Crystal & System & Theory & Remark & Stable charge q for E$_{V}$ ≤ E$_{F}$ ≤ E$_{C}$ of Si [e] \\
\hline
complex of hydrogen with a Si dangling bond (back-bonded to 2 Si + 1 O) in the near-interface region of SiO$_{2}$ on Si(001) & 1.3 Å into the Si from interface 1 & HISS & one site in one model; shallow levels aren't counted; a lower structure may be missing & 0.00 \\